Simulation summary

A free-standing (111) slab, 0.54 nm thick, of rhodium silicide (RhSi) [P2₁3] (8 atomic planes, top and bottom surfaces differ, upper one terminated by Rh and cut 0.81 Å above the nearest underlying Si plane) was studied in RPBE on rescaled r²SCAN geometries (remark: not checked against measurements), where its formation energy per atom relative to the parent bulk crystal at 0 K equals 0.490 eV per atom and its excess energy per unit nominal surface area at 0 K equals 1.61 J m-2. Within r2SCAN, a freestanding [100]-oriented nanowire, 0.8 nm in diameter, of dimolybdenum nitride (Mo₂N) [I4₁/amd] (18 atoms per unit cell, composition Mo₁₂N₆) (remark: not checked against measurements; partly reconstructed from the ideal cut) is found to have a formation energy per atom relative to the parent bulk crystal at 0 K of 0.829 eV per atom and an excess energy per unit nominal surface area at 0 K of 2.23 J m-2. A freestanding [110]-oriented nanowire, 1.51 nm in diameter, of elemental silver (Ag) [Fm3̄m] (30 atoms per unit cell) was studied in r2SCAN (remark: not checked against measurements), where its formation energy per atom relative to the parent bulk crystal at 0 K equals 0.294 eV per atom and its excess energy per unit nominal surface area at 0 K equals 1.03 J m-2. A free-standing (0001) slab, 0.48 nm thick, of molybdenum phosphide (MoP) [P6̄m2] (3-atomic-layer slab with two Mo-terminated surfaces) was studied in r2SCAN (remark: not checked against measurements), where its energy ΔE above the bulk crystal at T = 0 K with Mo metal as the reservoir for atoms in excess of stoichiometry equals 1.305 eV per atom and its E_excess/A_nominal at 0 K (surplus atoms vs. metallic Mo) equals 3.46 J m-2. A free-standing 0.18 nm thick (010) film of TiSi [Pnma] (1 atomic layer) was studied in r2SCAN (remark: not checked against measurements; partly reconstructed from the ideal cut; magnetic here, unlike the bulk, perhaps spuriously), where its formation energy per atom relative to the parent bulk crystal at 0 K equals 2.205 eV per atom and its excess energy per unit nominal surface area at 0 K equals 2.17 J m-2. Within PBEsol on rescaled r²SCAN geometries, a free-standing 1.77 nm thick (001) film of NbAs [I41md] (12 atomic layers, unlike faces with the top one Nb-terminated) (remark: not checked against measurements) is found to have a formation energy per atom relative to the parent bulk crystal at 0 K of 0.270 eV per atom and an excess energy per unit nominal surface area at 0 K of 2.19 J m-2. Within r2SCAN, a free-standing (100) slab, 3.13 nm thick, of ruthenium aluminide (RuAl) [Pm3̄m] (21-atomic-layer slab with two Al-terminated surfaces) (remark: not checked against measurements) is found to have an energy ΔE above the bulk crystal at T = 0 K with Al metal as the reservoir for atoms in excess of stoichiometry of 0.034 eV per atom and an E_excess/A_nominal at 0 K (surplus atoms vs. metallic Al) of 0.64 J m-2. A free-standing (100) slab, 1.21 nm thick, of cobalt (Co) [Fm3̄m] (7 monolayers) was studied in RPBE on rescaled PBEsol geometries (remark: not checked against measurements), where its formation energy per atom relative to the parent bulk crystal at 0 K equals 0.246 eV per atom and its excess energy per unit nominal surface area at 0 K equals 2.19 J m-2. Within PBEsol on rescaled r²SCAN geometries, a free-standing 1.68 nm diameter [111] nanowire of Al3Sc [Pm-3m] (92 atoms per repeat, as Al69Sc23) (remark: not checked against measurements) is found to have a formation energy per atom relative to the parent bulk crystal at 0 K of 0.427 eV per atom and an excess energy per unit nominal surface area at 0 K of 1.70 J m-2. Within PBEsol, a free-standing (111) slab, 1.13 nm thick, of platinum (Pt) [Fm3̄m] (5 monolayers) (remark: not checked against measurements) is found to have a formation energy per atom relative to the parent bulk crystal at 0 K of 0.309 eV per atom and an excess energy per unit nominal surface area at 0 K of 1.86 J m-2. Within RPBE on rescaled r²SCAN geometries, a free-standing (110) slab, 0.89 nm thick, of molybdenum (Mo) [Im3̄m] (4 monolayers) (remark: not checked against measurements) is found to have a formation energy per atom relative to the parent bulk crystal at 0 K of 0.591 eV per atom and an excess energy per unit nominal surface area at 0 K of 2.66 J m-2. A freestanding [100]-oriented nanowire, 1.05 nm in diameter, of nickel disilicide (NiSi₂) [Fm3̄m] (36 atoms per unit cell, composition Ni₁₂Si₂₄) was studied in r2SCAN (remark: not checked against measurements), where its formation energy per atom relative to the parent bulk crystal at 0 K equals 0.472 eV per atom and its excess energy per unit nominal surface area at 0 K equals 1.53 J m-2. A free-standing 0.75 nm diameter [111] nanowire of Al [Fm-3m] (19 atoms per repeat) was studied in r2SCAN (remark: not checked against measurements), where its formation energy per atom relative to the parent bulk crystal at 0 K equals 0.641 eV per atom and its excess energy per unit nominal surface area at 0 K equals 1.21 J m-2. Within r²SCAN on rescaled PBEsol geometries, a freestanding [111]-oriented nanowire, 0.64 nm in diameter, of cobalt aluminide (CoAl) [Pm3̄m] (14 atoms per unit cell, composition Al₇Co₇) (remark: not checked against measurements) is found to have a formation energy per atom relative to the parent bulk crystal at 0 K of 1.170 eV per atom and an excess energy per unit nominal surface area at 0 K of 2.67 J m-2. A freestanding [001]-oriented nanowire, 0.63 nm in diameter, of titanium aluminide (TiAl) [P4/mmm] (indices of the four-atom cell, 8 atoms per repeat, as Al4Ti4) was studied in RPBE on rescaled r²SCAN geometries (remark: not checked against measurements), where its formation energy per atom relative to the parent bulk crystal at 0 K equals 1.157 eV per atom and its excess energy per unit nominal surface area at 0 K equals 1.79 J m-2. A free-standing (101) slab, 0.59 nm thick, of tungsten disilicide (WSi₂) [I4/mmm] (slab of 6 atomic layers cleaved to leave Si 0.99 Å above the underlying W plane on each face) was studied in RPBE on rescaled r²SCAN geometries (remark: not checked against measurements), where its formation energy per atom relative to the parent bulk crystal at 0 K equals 0.588 eV per atom and its excess energy per unit nominal surface area at 0 K equals 2.05 J m-2.